{"compound": "Si_Ni defect 0.2 Å beneath the Al/Ni-terminated (110) surface of NiAl", "method": "BEEF-vdW on rescaled rev-vdW-DF2 geometries", "remark": "the same calculation in rev-vdW-DF2 missed its lab check on pure metals", "Si-for-Ni substitutional energy E_subst (reference states: pure solid Si, pure ferromagnetic solid Ni) [eV]": 0.87, "ΔE_seg (this site minus the equivalent site at 4.2 Å depth) [eV]": -1.25}
{"compound": "an O vacancy with added NH near the interface of amorphous Al2O3 on bixbyite In2O3(001)", "system": "0.1 Å into the amorphous Al2O3 from interface 1", "method": "r2SCAN", "remark": "one site in one model; the same calculation in HSE06 missed its lab check", "+1/0 transition level above the VBM of bixbyite In2O3 [eV]": 0.62}
{"compound": "amorphous Si3N4 with surface densities of 4.3 NH2 and 4.3 NH per nm²", "system": "reaction [C4H10O3Si]H* + Ru(EtCp)2 → [C4H10O3Si]Ru(EtCp)* + EtCpH (Ru(EtCp)2 = bis(ethylcyclopentadienyl)ruthenium) at a full inhibitor layer of butyltrihydroxysilane (bound by Si(nBu)(OH)3 + NH2* → SiC4H11O3* + NH3; 3.4 per nm²), 1.16 nm² supercell, gas pressure 10 Pa", "method": "transition-state theory on ωB97M-V//r²SCAN+rVV10", "remark": "not checked against measurements; its edge-sharing tetrahedra may be unusually reactive; one patch of a glass that a learned potential made; the slab has a lower form; with estimated vibrations", "Arrhenius activation energy of the reaction from the adsorbed state at 250 °C [eV]": 3.30, "log10 of the rate constant from the adsorbed state in s⁻¹ at 250 °C": -18.9, "log10 of the backward rate constant (s⁻¹) at 250 °C": 5.7, "Ea for desorption of the gaseous product (Arrhenius, 250 °C) [eV]": 0.76, "log10 of the desorption rate constant of the gaseous product in s⁻¹ at 250 °C": 8.5, "lg of the reactive collision probability at the surface at 250 °C": -27.3}
{"compound": "Si0.5Ge0.5(100) with Si–OH and Ge–H on every dimer, alternating between the two sides of the row", "system": "etch step (*Ge)(*GeH)(*Si)Si(OH) + H2O(g) → (*Ge)(*Si)Si(OH)2 + *GeH2 (H2O breaking the Si-Ge dimer bond), scission of the 2.46 Å bond at the Si center initially coordinated by one O (1.66 Å), one Si (2.36 Å) and two Ge (2.40, 2.46 Å), 1.22 nm² cell", "method": "transition-state theory on rev-vdW-DF2//r²SCAN+rVV10", "remark": "r2SCAN+rVV10 missed its lab check on barriers; one random arrangement of the alloy", "log₁₀[r(1 Torr, 25 °C)/s⁻¹] for reaction from the gas phase (r per free site)": -9.8, "log₁₀[r(1 Torr, 250 °C)/s⁻¹] for reaction from the gas phase (r per free site)": -4.6, "log₁₀[r(1 Torr, 600 °C)/s⁻¹] for reaction from the gas phase (r per free site)": -1.7, "log10 of the forward rate constant (s⁻¹) at 25 °C, starting from the adsorbed reactant": -9.6, "log10 of the forward rate constant (s⁻¹) at 250 °C, starting from the adsorbed reactant": -0.3, "log10 of the forward rate constant (s⁻¹) at 600 °C, starting from the adsorbed reactant": 4.6}
{"compound": "pair of neutral Si and Ir atoms in vacuum", "system": "interaction energy as a fraction of the bare internuclear repulsion, lowest state identified", "method": "scalar-relativistic r²SCAN", "remark": "not checked against measurements", "screening function χ at an internuclear separation of 0.25 Å": 0.162, "screening function χ at an internuclear separation of 0.3 Å": 0.124, "screening function χ at an internuclear separation of 0.35 Å": 0.0970, "screening function χ at an internuclear separation of 0.4 Å": 0.0772, "screening function χ at an internuclear separation of 0.45 Å": 0.0617, "screening function χ at an internuclear separation of 0.5 Å": 0.0494}
{"compound": "gas-phase reaction GeMe3(OtBu) → GeMe2(OtBu) + Me", "method": "a collision-limit estimate on ωB97M(2)//PBE0-D3(BJ)", "remark": "not checked against measurements", "upper-bound log10 k(p→∞) at 200 °C, with k in s⁻¹": -18.5, "upper-bound log10 k(p→∞) at 300 °C, with k in s⁻¹": -12.1, "upper-bound log10 k(p→∞) at 400 °C, with k in s⁻¹": -7.5}
{"compound": "amorphous multicomponent oxide with In, Ga and Zn cations in a mole ratio of 2:1:1", "system": "Ga atom (bonded to 4 O at 1.80 to 1.93 Å) (the higher in coupling of 2 such), quenched sample no. 5, free of defects", "method": "r²SCAN with semicore states", "remark": "such values missed their lab check; a learned potential made the glass", "C_Q (e²qQ/h) of ⁷¹Ga [MHz]": 24.7}
{"compound": "a single Cu adatom on W(110) with Co in a quarter of its top layer", "method": "RPBE", "remark": "not checked against measurements; the added element's arrangement is assumed", "Ed (hopping, easiest direction) [eV]": 0.365}
{"compound": "amorphous indium-zinc oxide (5:1 In:Zn)", "system": "O atom (bonded to 4 In at 2.16 to 2.32 Å) (the higher in coupling of 2 such), quenched sample no. 2, free of defects", "method": "r2SCAN", "remark": "such values missed their lab check; a learned potential made the glass", "C_Q (e²qQ/h) of ¹⁷O [MHz]": -1.56, "electric-field-gradient (EFG) asymmetry η": 0.51}
{"compound": "a free-standing (110) film of 8 cation layers cut from monoclinic (P21/c) Hf0.5Zr0.5O2", "system": "Hf and Zr in alternate planes, with 3 × (O replaced by 2 F) on each face per 38 Å² cell", "method": "one-shot HSE06 on r²SCAN+rVV10 orbitals and geometries", "remark": "this method missed its lab check; the k-mesh can miss a band edge", "IP (bulk VBM, higher-vacuum-level side) [eV]": 10.62, "bulk-based ionization potential (IP) of the surface with lower E_vac [eV]": 10.45}
{"compound": "amorphous indium-zinc oxide (2:1 In:Zn)", "system": "O atom (neighbours Zn at 1.91 Å (which has 5 O), Zn at 1.94 Å (4 O), In at 2.15 Å (4 O); 2.87 Å from the defect) at an O vacancy (charge +1; the missing O was bonded to 3 In; nearest metals In at 1.5 Å, In at 1.9 Å, In at 3.4 Å, Zn at 3.5 Å and In at 3.5 Å)", "method": "LAK on r²SCAN geometries", "remark": "a learned potential made the glass; it may ionize in a larger cell; this form is never the stable one in HSE06", "atomic s spin population ρs in the PAW sphere [electrons]": 0.005, "atomic p spin population (PAW sphere) [electrons]": 0.059}
{"compound": "CH3NH(a) → CH3(a) + NH(a) on the ruthenium (10-11) surface", "method": "optB88-vdW//rev-vdW-DF2", "remark": "the same calculation in rev-vdW-DF2 missed its lab check", "energy barrier for the surface reaction from the adsorbed initial state [eV]": 1.28}
{"compound": "gas-phase dissociative ionization e⁻ + ZrCl4(NCMe) → ZrCl3(NCMe)⁺ + Cl + 2 e⁻", "system": "NCMe: acetonitrile", "method": "PBE0-D3(BJ)//ωB97X-D3(BJ)", "remark": "not checked against measurements", "thermodynamic threshold (T = 0 K) [eV]": 10.47}
{"compound": "pair of neutral La and Hf atoms in vacuum", "system": "lowest-energy state found, with respect to the isolated atoms", "method": "scalar-relativistic Hartree-Fock", "remark": "not checked against measurements; lacks spin-orbit coupling, which matters here", "E_int at R = 1.8 Å [eV]": 12.43, "E_int at R = 2 Å [eV]": 5.115, "E_int at R = 2.2 Å [eV]": 1.970, "E_int at R = 2.4 Å [eV]": 0.733}
{"compound": "CoCl2 (10-14) with one CoCl2 unit added", "system": "reaction Co(CH3)* + Cl* + CH4(g) → Co(CH3)2* + HCl(g) at the added Co atom (originally bonded to 4 Cl), 1.49 nm² slab cell", "method": "RPBE//r²SCAN+rVV10", "remark": "not checked against measurements; another spin state is close in energy; its electronic state is in doubt", "ligand uptake energy (negative = exothermic) [eV]": 1.13}
{"compound": "Ruddlesden-Popper-type Ca2HfO4", "system": "(001) film under 0% biaxial strain, Pbca", "method": "r²SCAN+rVV10", "remark": "not checked against measurements", "effective number of nearest neighbors around Hf": 6, "largest Hf displacement magnitude u_max from ideal positions [angstrom]": 0.00, "largest O displacement magnitude u_max from ideal positions [angstrom]": 0.60}
{"compound": "a free-standing (010) film of 7 cation layers cut from polar orthorhombic (Pca21) ZrO2", "system": "polar axis c, bare", "method": "one-shot HSE06 on r²SCAN+rVV10 orbitals and geometries", "remark": "not checked against measurements; the k-mesh can miss a band edge", "IE (higher-E_vac face) [eV]": 8.12, "ionization energy of the surface with the lower vacuum level [eV]": 7.99, "electron affinity of the surface with the higher vacuum level [eV]": 3.08, "electron affinity (E_vac − EC), lower-E_vac surface [eV]": 2.95, "calculated VBM–CBM gap (counting any surface states) [eV]": 5.03}
{"compound": "amorphous SiO2 with 4.1 OH/nm²", "system": "reaction O-H* + Ru(EtCp)2 → O-Ru(EtCp)* + EtCpH (Ru(EtCp)2 = bis(ethylcyclopentadienyl)ruthenium) at a full inhibitor layer of CF3COOH (bound by CF3COOH + OH* → C2O2F3* + H2O; 3.4 per nm²), 1.45 nm² supercell, gas pressure 10 Pa", "method": "transition-state theory on HSE06-D3(BJ)//r²SCAN+rVV10", "remark": "not checked against measurements; a higher saddle may lie on the way; crowded by its periodic images; from a constrained structure, not a true saddle; one patch of a glass that a learned potential made; the slab has a lower form; with estimated vibrations", "log10 of the rate constant from the adsorbed state in s⁻¹ at 250 °C": -27.9}
{"compound": "thermal ALD of RuAl on Al-terminated RuAl(100) from Ru(dmbd)(CO)3, then AlH(CH3)2", "system": "doses: 10 Pa for 2 s then 100 Pa for 10 s, with 5 s purges, dmbd: 2,3-dimethylbutadiene", "method": "a mean-field microkinetic model on rev-vdW-DF2 (worse than guessing on published processes)", "remark": "this model missed its lab check; growth from the precursor alone may be false; the model has no sink for the precursor's carbon, so any that stays limits growth; some by-products' volatility is assumed; no growth of RuAl, with solid Al2O3 favoured; that may be false, as this functional puts deposition too far uphill; not yet steady", "net per-cycle Al growth at 200 °C [atoms/nm²]": 0.11, "net per-cycle Ru growth at 200 °C [atoms/nm²]": 0.00}
{"compound": "near-interfacial V_O in an amorphous HfO2/InGa3Zn2O8 bilayer, both layers amorphous", "system": "0.7 Å from interface 1 on the amorphous InGa3Zn2O8 side", "method": "HSE06", "remark": "one site in one model; shallow levels aren't counted; a nearby site is lower; a lower state of another sort isn't counted; a lower structure may be missing", "stable charge q between the valence and conduction band edges of a-InGa3Zn2O8 [e]": 2}
{"compound": "the gas-phase dissociation HfI2 → HfI + I", "method": "ωB97M-V//ωB97X-D3(BJ)", "remark": "not checked against measurements; includes a large, rough spin-orbit shift; spin-contaminated", "0 K bond dissociation energy [eV]": 3.72}
{"compound": "[Ga(H2PO4)(H2O)5]²⁺ in aqueous solution", "system": "octahedral, singlet, ligand bound by 1 phosphoryl O, protonated at phosphoryl O ×2; ligand, in any protonation state: phosphate", "method": "ωB97M-V/SMD//B3LYP-D4 with no outer waters", "Wiberg bond order from Ga to the ligand's phosphoryl O": 0.51, "minimum gallium–water Wiberg bond index": 0.38, "largest Ga–water Wiberg bond order": 0.42}
{"compound": "O-site vacancy in amorphous quaternary In–Ga–Zn–O, In:Ga:Zn = 1:1:2", "system": "realization no. 5 of the 162-atom cell, electron chemical potential at the CBM, atomic reference ½O2", "method": "r2SCAN", "remark": "a learned potential made the glass; not checked against measurements", "E_form,min + E_mig (long-range), charge +2 [eV]": 3.82}
{"compound": "thermal (plasma-free) ALD of Mo on the (110) face of molybdenum with each Mo((CH3)3CN)2(N(CH3)2)2 dose followed by a dose of SiH(CH3)3", "system": "doses: 10 Pa for 2 s then 100 Pa for 10 s, with 5 s purges", "method": "a mean-field microkinetic model on r²SCAN+rVV10//rev-vdW-DF2 (worse than guessing on published processes)", "remark": "this model missed its lab check; the model has no sink for the precursor's carbon, so any that stays limits growth; saturation is unsure, as dense layers rebuild the surface; no growth of Mo, with solid C favoured; that may be false, as this functional puts deposition too far uphill", "net per-cycle Mo growth at 100 °C [atoms/nm²]": 0.00, "net per-cycle Mo growth at 200 °C [atoms/nm²]": 0.00, "net per-cycle Mo growth at 300 °C [atoms/nm²]": 0.00, "net per-cycle Mo growth at 400 °C [atoms/nm²]": 0.00}
{"compound": "SiH2Br/MoSi2(10-11) (hexagonal phase, Si termination)", "method": "rev-vdW-DF2", "remark": "some starts fell apart, so it may be short-lived", "Bader net charge Q_ads [e]": -0.24, "adsorption-induced work function shift Δφ for a surface area of 1.07 nm² per adsorbate [eV]": 0.11, "highest-frequency harmonic mode of the adsorbate [cm⁻¹]": 2107}
{"compound": "the gas-phase dissociative ionization e⁻ + MoEtCl4 → MoEtCl3 + Cl⁺ + 2 e⁻", "method": "B2GP-PLYP-D3(BJ)//ωB97X-D3(BJ)", "remark": "not checked against measurements", "thermodynamic threshold (T = 0 K) [eV]": 15.15}
{"compound": "gas-phase dissociative electron attachment e⁻ + WMe5 → WMe4⁻ + CH3", "method": "r²SCAN-D4//ωB97X-D3(BJ)", "remark": "not checked against measurements", "thermodynamic threshold (T = 0 K) [eV]": 1.63}
{"compound": "gas-phase dissociative electron attachment e⁻ + n-C6H14 → nBu⁻ + C2H5", "system": "parent molecule: hexane", "method": "r²SCAN-D4//ωB97X-D3(BJ)", "remark": "not checked against measurements", "thermodynamic threshold (T = 0 K) [eV]": 3.50}
{"compound": "tetragonal ZrO2:Gd,Nb (P42/nmc, 12.5% Gd and 12.5% Nb relative to all cations)", "system": "unstressed, disorder represented by a single Zr24Gd4Nb4O64 quasirandom cell", "method": "HSE06 on r²SCAN+rVV10 geometries", "remark": "not checked against measurements; 4f levels left out", "calculated VBM–CBM gap (counting any defect levels) [eV]": 4.84}
{"compound": "electron attachment to an isolated Sr(O2CH)2 molecule with dissociation into neutral Sr(O2CH) and the O2CH⁻ anion", "method": "ωB97M-V//ωB97X-D3(BJ)", "remark": "not checked against measurements", "thermodynamic threshold (T = 0 K) [eV]": 2.24}
{"compound": "(100)-oriented Si slab with a 2×1 reconstruction and every dimer atom singly terminated by F", "system": "recoil ejection of SiF from the surface, kick 25° from the outward normal at a random open azimuth to the group SiF as a whole, which has 3 Si-Si bonds to the surface and whose Si lies 1.51 Å below the highest atom, 1.18 nm² cell at 0 K", "method": "r²SCAN+rVV10 on r²SCAN geometries", "remark": "the same calculation in r2SCAN missed its lab check on differences between elements' cohesive energies", "neutral SiF removal energy at frozen geometry [eV]": 6.41}
{"compound": "C", "space_group": "Fd-3m", "system": "Bi on a lattice site, N_defect = 1e20 cm^-3, charge state +1, free-carrier scattering omitted", "method": "HSE06 (partly with r²SCAN force constants) + T-matrix and Boltzmann transport", "remark": "the same calculation in r2SCAN missed its lab check on dopants that give free carriers; from a small supercell, whose images affect the defect strongly", "average rate of phonon scattering by defects at 4 THz [ns⁻¹]": 81, "average rate of phonon scattering by defects at 6 THz [ns⁻¹]": 400, "average rate of phonon scattering by defects at 8 THz [ns⁻¹]": 84, "average rate of phonon scattering by defects at 12 THz [ns⁻¹]": 61, "average rate of phonon scattering by defects at 16 THz [ns⁻¹]": 100, "average rate of phonon scattering by defects at 24 THz [ns⁻¹]": 110}